Calculated properties

wurtzite AlN with 33.3% Y on the cation sublattice, (0001) epitaxial film, +2% biaxial strain, alloy modeled by one Al₃₂Y₁₆N₄₈ SQS by PBEsol (remark: not checked against measurements) => a 3.417 Å, lattice constant c 5.033 Å
Gd-substituted polar orthorhombic HfO₂ with Gd on 6.25% of cation sites and 1.56% of the O sites vacant to compensate it, (001) epitaxial film, -3% biaxial strain, alloy modeled by one Hf₃₀Gd₂O₆₃ SQS by r²SCAN (remark: not checked against measurements) => a 5.109 Å, b-axis lattice parameter 4.898 Å, lattice constant c 5.196 Å
wurtzite GaN with 16.7% In on the cation sublattice, (0001) epitaxial film, -2% biaxial strain, alloy modeled by one Ga₄₀In₈N₄₈ SQS by r²SCAN (remark: not checked against measurements) => a 3.179 Å, lattice constant c 5.329 Å
Al₀.₆₇Sc₀.₃₃N with 18.8% cation-site Hf doping compensated by 6.25% cation-site vacancies in the layered-hexagonal (h-BN-type) phase, layers held planar, fully relaxed Al₂₀Sc₁₆Hf₉N₄₈ supercell, one special quasi-random structure by r2SCAN+rVV10 (remark: not checked against measurements) => a 3.528 Å, lattice constant c 4.395 Å
polar orthorhombic (Pca21) Hf0.5Zr0.5O2 with Lu on 6.25% of the cation sites and compensating vacancies on 1.56% of the O sites, (001) film at 0% biaxial strain, one quasi-random Hf15Zr15Lu2O63 cell by PBEsol (remark: not checked against measurements) => a 5.248 Å, b-axis lattice parameter 5.045 Å, lattice constant c 5.079 Å
planar-constrained hexagonal h-AlN with 4.17% of the cations replaced by In, fully relaxed Al₄₆In₂N₄₈ supercell, one special quasi-random structure by r2SCAN+rVV10 (remark: not checked against measurements) => a 3.306 Å, lattice constant c 4.183 Å
GaN with 12.5% cation-site Ti doping compensated by 4.17% cation-site vacancies in the layered-hexagonal (h-BN-type) phase, layers held planar, fully relaxed Ga₄₀Ti₆N₄₈ supercell, one special quasi-random structure by r²SCAN (remark: not checked against measurements) => a 3.324 Å, lattice constant c 4.645 Å
a (100) superlattice of rutile TiO2 and SiO2, 2 and 1 cation planes in turn, stress-free, space group Pnnm, the ideal rutile cell's axes by PBEsol (remark: not checked against measurements) => lattice constant a 4.491 Å, unit cell parameter b 4.474 Å, lattice parameter c 2.849 Å, cell volume divided by the number of formula units 28.62 Å3
periodic (100) heterostructure of rutile-structured TiO₂ and SiO₂, 3/3 cation-layer period, stress-free, P2/m symmetry, axes of the parent rutile cell by r2SCAN+rVV10 (remark: not checked against measurements) => lattice constant a 4.447 Å, unit cell parameter b 4.329 Å, lattice parameter c 2.805 Å, cell volume divided by the number of formula units 27.00 Å3, maximum deviation of the cell angles from 90° 0.2 deg
wurtzite AlN with In on 25% of the cation sites, with the dopants filling adjacent basal planes in turn, stress-free, Al36In12N48 cell by r2SCAN+rVV10 (remark: not checked against measurements) => a 3.198 Å, lattice constant c 5.226 Å
ZnO in the NaCl (B1) structure containing 8.33% lithium and 8.33% gallium on the metal sites, fully relaxed Zn₄₀Li₄Ga₄O₄₈ supercell, one special quasi-random structure by r2SCAN+rVV10 (remark: not checked against measurements) => a 4.235 Å
Ca-substituted polar orthorhombic Hf₀.₅Zr₀.₅O₂ with Ca on 6.25% of cation sites and 3.12% of the O sites vacant to compensate it, fully relaxed Hf₁₅Zr₁₅Ca₂O₆₂ supercell, one special quasi-random structure by HSE06 (remark: not checked against measurements) => a 5.264 Å, b-axis lattice parameter 5.052 Å, lattice constant c 5.112 Å
Ba-substituted perovskite SrTiO₃ (1 Ba on Sr sites per 4 formula units), (001) film clamped to the lattice of LaNiO3, space group Cmm2, pseudocubic axes a ≤ b by LDA (remark: not checked against measurements; for one orientation of the dopants) => lattice constant a 3.759 Å, unit cell parameter b 3.759 Å, lattice parameter c 4.023 Å, cell volume divided by the number of formula units 56.84 Å3, mean interoctahedral B–X–B bond angle 168.9 deg
wurtzite GaN with 8.33% In on the cation sublattice, (0001) epitaxial film, +2% biaxial strain, alloy modeled by one Ga₄₄In₄N₄₈ SQS by LDA (remark: not checked against measurements) => a 3.245 Å, lattice constant c 5.129 Å
rock-salt MgO, (001) film at -1% biaxial strain, space group I4/mmm, pseudocubic axes a ≤ b by r2SCAN+rVV10 (remark: not checked against measurements) => lattice constant a 4.145 Å, unit cell parameter b 4.145 Å, lattice parameter c 4.212 Å, cell volume divided by the number of formula units 18.09 Å3
planar-constrained hexagonal h-GaN with 4.17% of the cations replaced by La, fully relaxed Ga₄₆La₂N₄₈ supercell, one special quasi-random structure by PBEsol (remark: not checked against measurements) => a 3.347 Å, lattice constant c 4.760 Å
nitrogen-deficient layered hexagonal GaN (no buckling allowed) with Zn at a cation fraction of 6.25% compensated by vacancies at 2.08% of the nitrogen positions, fully relaxed Ga₄₅Zn₃N₄₇ supercell, one special quasi-random structure by LDA (remark: not checked against measurements) => a 3.296 Å, lattice constant c 4.637 Å
anatase TiO2 with 2 Al for Ti and 1 O vacancy in 24 formula units, lowest arrangement found, stress-free, space group P2/m, the ideal anatase cell's axes a ≤ b by PBEsol (remark: not checked against measurements) => lattice constant a 3.737 Å, unit cell parameter b 3.799 Å, lattice parameter c 9.598 Å, cell volume divided by the number of formula units 34.07 Å3, maximum deviation of the cell angles from 90° 0.3 deg
wurtzite Ga₀.₇₅Sc₀.₂₅N with 2.08% In on the cation sublattice, fully relaxed Ga₃₅Sc₁₂InN₄₈ supercell, one special quasi-random structure by r2SCAN+rVV10 (remark: not checked against measurements) => a 3.273 Å, lattice constant c 5.207 Å
zincblende AlN with 33.3% Er cation substitution, fully relaxed Al₃₂Er₁₆N₄₈ supercell, one special quasi-random structure by PBEsol (remark: not checked against measurements) => a 4.637 Å
hexagonal LaNi₄B (P6/mmm, #191) by r²SCAN => lattice constant a 5.075 Å, lattice parameter c 6.929 Å [measured: a = 5.122, c = 6.99 Å (298 K)]
oxygen-deficient Lu-doped rutile TiO₂ (2 Ti-site Lu and 1 O vacancy in 16 f.u.), most stable configuration found, cell and ions fully relaxed, P1 symmetry, ideal rutile axes (a ≤ b) by LDA (remark: not checked against measurements; the rutile cell can't hold a distortion that may lower it) => lattice constant a 4.580 Å, unit cell parameter b 4.603 Å, lattice parameter c 2.994 Å, cell volume divided by the number of formula units 31.54 Å3, maximum deviation of the cell angles from 90° 2.2 deg
periodic (110) heterostructure of alternating SrTiO₃ and CaHfO₃ perovskite layers, 1 and 1 cation planes in turn, stress-free, space group Ccc2, pseudocubic axes a ≤ b by LDA (remark: not checked against measurements) => lattice constant a 3.882 Å, unit cell parameter b 3.882 Å, lattice parameter c 3.988 Å, cell volume divided by the number of formula units 60.08 Å3, mean interoctahedral B–X–B bond angle 153.0 deg, maximum deviation of the cell angles from 90° 0.1 deg
rutile-structured TiO₂, (101) epilayer on RuO₂ with no strain relaxation, P21/c structure, axes of the rutile prototype by LDA (remark: not checked against measurements) => lattice constant a 4.580 Å, unit cell parameter b 4.430 Å, lattice parameter c 2.930 Å, cell volume divided by the number of formula units 29.72 Å3, maximum deviation of the cell angles from 90° 1.0 deg
polar orthorhombic (Pca21) HfO₂ with Sc on 9.38% of the cation sites and P on 9.38% of the cation sites, fully relaxed Hf₂₆Sc₃P₃O₆₄ supercell, one special quasi-random structure by r²SCAN (remark: not checked against measurements) => a 5.292 Å, b-axis lattice parameter 5.018 Å, lattice constant c 5.072 Å
wurtzite GaN with 8.33% Gd on the cation sublattice, (0001) epitaxial film, +2% biaxial strain, alloy modeled by one Ga₄₄Gd₄N₄₈ SQS by LDA (remark: not checked against measurements) => a 3.273 Å, lattice constant c 5.114 Å
planar-constrained hexagonal h-GaN with 8.33% of the cations replaced by Lu, epitaxially strained to the (0001) plane of the wurtzite phase at -1% biaxial strain, single Ga₄₄Lu₄N₄₈ SQS by PBEsol (remark: not checked against measurements) => a 3.193 Å, lattice constant c 5.238 Å
cubic LiNi₂Si (Fm3̄m, #225) by RPBE => lattice constant a 5.597 Å
Pca2₁ HfO₂:N (9.38% anion-site substitution, 4.69% of O sites vacant for charge compensation), unstrained Hf₃₂O₅₅N₆ supercell by LDA (remark: not checked against measurements) => a 5.154 Å, b-axis lattice parameter 4.987 Å, lattice constant c 5.041 Å
calcium- and titanium-codoped wurtzite GaN, with 16.7% and 16.7% of cation sites occupied, respectively, (0001) epitaxial film, -2% biaxial strain, alloy modeled by one Ga₃₂Ca₈Ti₈N₄₈ SQS by LDA (remark: not checked against measurements) => a 3.204 Å, lattice constant c 5.293 Å
lithium- and scandium-codoped wurtzite ZnO, with 8.33% and 8.33% of cation sites occupied, respectively, fully relaxed Zn₄₀Li₄Sc₄O₄₈ supercell, one special quasi-random structure by HSE06 (remark: not checked against measurements) => a 3.274 Å, lattice constant c 5.178 Å
rock salt Al0.75Sc0.25N with La on 2.08% of the cation sites, stress-free, one quasi-random Al35Sc12LaN48 cell by r2SCAN+rVV10 (remark: not checked against measurements) => a 4.209 Å